Calculated properties

We ran PBE on a TiN(001) slab (6.3 Å film) and found that its electronic density of states near the Fermi level (within about 0.2 eV) is 0.388 states/eV per atom.